Calculated properties

We ran r2SCAN meta-GGA on HfTi3Si3Ge (Pm) and found that its mean Ti–neighbor distance (7 nearest neighbors) is 2.655 Å.